When the aqueous conversion of [Ti(C2H3O3)(OH)(H2O)4]²⁺ (octahedral, singlet, ligand bound by 1 alcohol O, protonated at carboxyl O) to [TiO(C2H4O3)(H2O)4]²⁺ (octahedral, singlet, ligand bound by 1 carboxyl O, protonated at alcohol O and carboxyl O) (balanced by liquid water; ligand, in any protonation state: glycolate) is calculated with ωB97M-V/SMD//B3LYP-D4 with 12 explicit outer waters and a learned potential's vibrations (remark: not checked against measurements; unsure by about 10 kJ/mol), the standard Gibbs energy change at 25 °C is 12.0 kJ/mol. We ran ωB97M-V/SMD//B3LYP-D4 with no outer waters on the aqueous conversion of [Ti(NH3)(H2O)6]⁴⁺ (capped trigonal prismatic, singlet) to [Ti(NH3)(H2O)7]⁴⁺ (square antiprismatic, singlet) (balanced by liquid water) (remark: not checked against measurements) and found that its standard Gibbs energy change at 25 °C is 4.3 kJ/mol. We ran r2SCAN-D4/SMD//B3LYP-D4 with no outer waters on the aqueous conversion of [Fe(C4H5O6)(H2O)4]⁺ (octahedral, quintet, ligand bound by 1 alcohol OH and 1 carboxyl O, protonated at alcohol O, carboxyl O and coordinated alcohol O) to [Fe(C4H5O6)(H2O)3]⁺ (octahedral, quintet, ligand bound by 1 alcohol OH and 2 carboxyl O, protonated at alcohol O, carboxyl O and coordinated alcohol O) (balanced by liquid water; ligand, in any protonation state: L-tartrate) (remark: not checked against measurements) and found that its standard Gibbs energy change at 25 °C is 7.6 kJ/mol. When the aqueous conversion of [Ce(C7H4O3)(H2O)6]⁺ (square antiprismatic, doublet, ligand bound by 1 carboxyl O and 1 phenolic O) to [Ce(C7H4O3)(H2O)5]⁺ (capped trigonal prismatic, doublet, ligand bound by 1 carboxyl O and 1 phenolic O) (balanced by liquid water; ligand, in any protonation state: salicylate) is calculated with r2SCAN-D4/SMD//B3LYP-D4 with no outer waters (remark: not checked against measurements; Ce's f orbital was held fixed, which can move it by several kJ/mol), the standard Gibbs energy change at 25 °C is 0.8 kJ/mol. When the aqueous conversion of [MoO2(C6H4O2)2]²⁻ (distorted octahedral, singlet, ligand bound by 4 phenolic O) to [MoO2(C6H4O2)(C6H5O2)(OH)]²⁻ (octahedral, singlet, ligand bound by 3 phenolic O, protonated at phenolic O) (balanced by liquid water; ligand, in any protonation state: catecholate) is calculated with r2SCAN-D4/SMD//B3LYP-D4 with no outer waters (remark: not checked against measurements), the standard Gibbs energy change at 25 °C is 33.0 kJ/mol. When the aqueous conversion of [Sc(C10H12N2O8)(H2O)]⁻ (distorted pentagonal bipyramidal, singlet, ligand bound by 2 amine N and 4 carboxyl O) to [Sc(C10H12N2O8)(H2O)2]⁻ (dodecahedral, singlet, ligand bound by 2 amine N and 4 carboxyl O) (balanced by liquid water; ligand, in any protonation state: ethylenediaminetetraacetate) is calculated with LC-ωPBE-D3(BJ)/SMD//B3LYP-D4 with no outer waters (remark: not checked against measurements), the standard Gibbs energy change at 25 °C is 12.8 kJ/mol. When the aqueous conversion of [Zr(C4H3O6)(OH)2(H2O)2]⁻ (distorted pentagonal bipyramidal, singlet, ligand bound by 1 alcohol O, 1 alcohol OH and 1 carboxyl O, protonated at coordinated alcohol O) to [Zr(C4H3O6)(OH)2(H2O)]⁻ (octahedral, singlet, ligand bound by 1 alcohol O and 2 carboxyl O, protonated at alcohol O) (balanced by liquid water; ligand, in any protonation state: L-tartrate) is calculated with r2SCAN-D4/SMD//B3LYP-D4 with no outer waters (remark: not checked against measurements), the standard Gibbs energy change at 25 °C is -13.9 kJ/mol. We ran PBE0-D3(BJ)/SMD//B3LYP-D4 with no outer waters on the aqueous conversion of [La(C10H12N2O8)(H2O)3]⁻ (roughly capped square antiprismatic, singlet, ligand bound by 2 amine N and 4 carboxyl O) to [La(C10H12N2O8)]⁻ (octahedral, singlet, ligand bound by 2 amine N and 4 carboxyl O) (balanced by liquid water; ligand, in any protonation state: ethylenediaminetetraacetate) (remark: not checked against measurements) and found that its standard Gibbs energy change at 25 °C is -14.3 kJ/mol. We ran ωB97M-V/SMD//B3LYP-D4 with no outer waters on the aqueous conversion of [Cu(H2PO2)(H2O)2] (distorted T-shaped, singlet, ligand bound by 1 O) to [Cu(H2PO2)(H2O)] (linear, singlet, ligand bound by 1 O) (balanced by liquid water; ligand, in any protonation state: hypophosphite) (remark: not checked against measurements) and found that its standard Gibbs energy change at 25 °C is -1.5 kJ/mol. When the aqueous conversion of [WO2(C2H2O3)(OH)2]²⁻ (distorted octahedral, singlet, ligand bound by 1 alcohol O and 1 carboxyl O) to [WO3(C2H2O3)]²⁻ (trigonal bipyramidal, singlet, ligand bound by 1 alcohol O and 1 carboxyl O) (balanced by liquid water; ligand, in any protonation state: glycolate) is calculated with PBE0-D3(BJ)/SMD//B3LYP-D4 with no outer waters (remark: not checked against measurements), the standard Gibbs energy change at 25 °C is -18.1 kJ/mol. We ran r2SCAN-D4/SMD//B3LYP-D4 with no outer waters on the conversion of singlet octahedral [GaI2(H2O)4]⁺ to singlet trigonal bipyramidal [GaI2(H2O)3]⁺ in aqueous solution (reaction balanced with liquid water) (remark: not checked against measurements) and found that its standard Gibbs energy change at 25 °C is 2.7 kJ/mol. When the aqueous conversion of [Co(C2H4O7P2)(H2O)3]⁻ (octahedral, quintet, ligand bound by 1 alcohol O and 2 phosphoryl O, protonated at phosphoryl O) to [Co(C2H5O7P2)(OH)(H2O)3]⁻ (octahedral, singlet, ligand bound by 2 phosphoryl O, protonated at alcohol O and phosphoryl O) (balanced by liquid water; ligand, in any protonation state: 1-hydroxyethane-1,1-diphosphonate) is calculated with ωB97M-V/SMD//B3LYP-D4 with 12 explicit outer waters and a learned potential's vibrations (remark: not checked against measurements; unsure by about 10 kJ/mol; a ligand is largely a radical, so the oxidation state is only formal), the standard Gibbs energy change at 25 °C is 11.0 kJ/mol. We ran PBE0-D3(BJ)/SMD//B3LYP-D4 with no outer waters on the aqueous conversion of [Cu(H2O2)(O2)(H2O)4]⁺ (octahedral, triplet, ligand bound by 1 O and 1 OH, protonated at O and coordinated O) to [Cu(H2O2)(O2)(H2O)3]⁺ (square pyramidal, triplet, ligand bound by 1 O and 1 OH, protonated at O and coordinated O) (balanced by liquid water; ligand, in any protonation state: peroxide) (remark: not checked against measurements; a ligand is largely a radical, so the oxidation state is only formal) and found that its standard Gibbs energy change at 25 °C is 2.3 kJ/mol. When the aqueous conversion of [TiO(C2H4O2)2(H2O)3]²⁺ (distorted octahedral, singlet, ligand bound by 2 carboxyl O, protonated at carboxyl O ×2) to [Ti(C2H3O2)(C2H4O2)(OH)(H2O)3]²⁺ (pentagonal bipyramidal, singlet, ligand bound by 3 carboxyl O, protonated at carboxyl O) (balanced by liquid water; ligand, in any protonation state: acetate) is calculated with PBE0-D3(BJ)/SMD//B3LYP-D4 with no outer waters (remark: not checked against measurements), the standard Gibbs energy change at 25 °C is 10.1 kJ/mol. When the aqueous conversion of [GeCl(OH)(H2O)2] (seesaw, singlet) to [GeCl(OH)] (bent, singlet) (reaction balanced with liquid water) is calculated with ωB97M-V/SMD//B3LYP-D4 with no outer waters (remark: not checked against measurements), the standard Gibbs energy change at 25 °C is 1.2 kJ/mol. When the aqueous conversion of [Co(C5H7O2)(H2O)4]²⁺ (octahedral, singlet, ligand bound by 2 carbonyl O) to [Co(C5H7O2)(H2O)4]²⁺ (octahedral, quintet, ligand bound by 2 carbonyl O) (ligand, in any protonation state: acetylacetonate) is calculated with ωB97M-V/SMD//B3LYP-D4 with 12 explicit outer waters and a learned potential's vibrations (remark: not checked against measurements; unsure by about 10 kJ/mol), the standard Gibbs energy change at 25 °C is 17.0 kJ/mol.